Simulation summary

LAK with a full core hole on r2SCAN geometries gives an O atom (neighbours Zn at 1.93 Å (which has 4 O), Zn at 1.96 Å (4 O), Zn at 1.99 Å (4 O), Zn at 2.04 Å (4 O)) in amorphous In-Ga-Zn oxide (In:Ga:Zn = 1:3:6) (defect-free, quenched sample 6, 1 eV broadening, energy scale calibrated to ZnO's measured peak) (remark: such values missed their lab check; a learned potential made the glass) an O K-edge onset energy (σ = 0.25 Mb) of 532.27 eV, an intensity-weighted mean energy of the O K-edge absorption (528–548 eV) of 538.77 eV, a position of the 1st of 3 absorption peaks at the O K edge of 534.2 eV, an O K-edge absorption peak energy (2nd of 3 peaks) of 540.4 eV and an energy of the 3rd of 3 peaks in the O K-edge XAS spectrum of 543.4 eV.

r2SCAN + T-matrix and Boltzmann transport predicts that a substitutional sodium impurity at the indium site (Na_In) in rhombohedral indium gallium zinc oxide [R3m, No. 160] (ordered supercell, charge state 0, 1E+20 defects/cc, isotropic average) (remark: this method missed its lab check; the real, disordered material conducts heat much less well; probably a little high, from the phonon mesh) has a reduction in lattice thermal conductivity at 300 K of 33 % and a 1/κ_defective − 1/κ_pristine at 300 K of 21 m K/kW.

r2SCAN+rVV10 predicts that one triplet O2 molecule in GeSe₂ glass (transition state with closest guest–host pair O···Se at 2.76 Å, in one cell's bottleneck centred 2.12 Å from the nearest atom of the glass without the guest) (remark: a learned potential made the glass; the search can miss sites where the gas takes an electron or reacts; the top is approximate, as no saddle converged) has a Bader charge q_mol of the molecule of -0.17 e, a fraction of the gas-phase spin moment remaining localized on the molecule of 0.93, a molecular bond length of 1.238 angstrom, a largest shift in position of a host atom of 0.94 angstrom and a glass-network distortion energy ΔE_dist of 0.47 eV.

RPBE on r2SCAN geometries gives vacancy-mediated migration of tin in hexagonal niobium disilicide [P6₂22, No. 180] (substitutional on the Si site, paired with V_Si) (remark: the same calculation in r2SCAN missed its lab check) an activation energy of diffusion at a fixed vacancy concentration of 0.54 eV.

a mean-field microkinetic model on optB88-vdW//rev-vdW-DF2 (worse than guessing on published processes) predicts that thermal atomic layer deposition of Ir on the (100) face of iridium by successive exposures to dicarbonyl(cyclopentadienyl)iridium(I), O₂ and H₂ (doses: 10 Pa for 2 s then 100 Pa for 10 s then 100 Pa for 10 s, with 5 s purges) (remark: this model missed its lab check; the precursor already loosens a ligand as it lands; the model has no sink for the precursor's carbon, so any that stays limits growth) has an onset temperature of the ALD window in a scan from 50 to 400 °C of 50 °C.

HSE06-D3(BJ)//r2SCAN+rVV10 gives the ligand transfer F* + Hacac → acac* + HF, which hands acac to a top In atom (originally bonded to 3 O and 3 F) on fluorinated bixbyite In₂O₃(111), F areal density 3.4 × 10¹⁴ cm⁻² (1.78 nm² surface cell) (remark: not checked against measurements; the ligand ends on another atom) a reaction energy from the separated reactants to the separated products of -0.35 eV.

HSE06 predicts that the silicon–vacancy complex (Si_As–V_As) in gallium arsenide (charge +1, spin 1/2, about Cs symmetry, nucleus: As with 4 Ga at 2.45 to 2.48 Å, 2.45 Å from the atom with the most spin) (remark: this charge is never the stable one; the isotropic part lacks core polarization; in a test radical the isotropic part was over 25% off the all-electron value) has a ⁷⁵As isotropic hyperfine coupling constant a_iso of 34.6 MHz and a ⁷⁵As anisotropic hyperfine constant b (A∥ = a + 2b) of 12.5 MHz.

PBEsol on rescaled r2SCAN geometries predicts that a freestanding [21̄1̄0]-oriented nanowire, 0.81 nm in diameter, of trigonal ditantalum nitride [P3̄m1, No. 164] (12-atom Ta₈N₄ repeat unit, axial transport at 300 K) (remark: not checked against measurements) has a ballistic Landauer conductance at μ − E_F = -0.2 eV of 3.73 G₀, a ballistic Landauer conductance at μ − E_F = -0.1 eV of 2.80 G₀, a ballistic Landauer conductance at μ − E_F = +0.1 eV of 3.86 G₀ and a ballistic Landauer conductance at μ − E_F = +0.2 eV of 4.15 G₀.

HSE06 on r2SCAN geometries gives an In atom (bonded to 5 O; 3.41 Å from the defect) at interstitial H (charge -1; as H on metal; nearest metals Zn at 1.8 Å, In at 2.0 Å, In at 3.3 Å, In at 3.3 Å and In at 3.4 Å) in amorphous oxide of In and Zn in the atomic ratio 5:1 (remark: such values missed their lab check, which had only other elements; a learned potential made the glass; usually not the lowest form at this charge) a ¹¹⁵In quadrupolar coupling constant C_Q of 236 MHz.

rev-vdW-DF2//r2SCAN+rVV10 gives the reaction Si2Cl6(g) + H* → SiCl3* + SiHCl3(g) (exchange with a surface group; the two bonds swap partners) at a surface Ge atom on hydrogen-passivated germanium (111) surface (1.25 nm² surface cell) (remark: not checked against measurements) a ΔE‡ (from the adsorbed state) of 1.90 eV, an E_TS − E(separated reactants) of 1.58 eV, a ΔE‡_rev (adsorbed products) of 2.46 eV and an overall reaction barrier, maximum energy rise from any state to a subsequent state, including product desorption of 1.90 eV.

HSE06 on r2SCAN+rVV10 geometries gives Sc,P-codoped polar orthorhombic Hf₀.₅Zr₀.₅O₂ (Pca2₁) with 9.38% Sc and 9.38% P on the cation sites (unstressed, one Hf₁₃Zr₁₃Sc₃P₃O₆₄ SQS, uniform polarization inversion, SA-type oxygen displacement across the cation planes, Pbcm structure on the path) a calculated E_g (at the transition state) of 5.08 eV.

RPBE on r2SCAN geometries predicts that dissolved W in NbAl3 [I4/mmm] (rich limits set by the pure elements or spontaneous vacancies, ignoring other compounds) (remark: the same calculation in r2SCAN missed its lab check; this route is in doubt) has a Q (V_Al mechanism, equilibrium, Nb-rich, from the most stable site) of 2.66 eV and an Al-rich equilibrium activation enthalpy of diffusion via V_Al, with its most stable site as the zero of energy of 5.45 eV.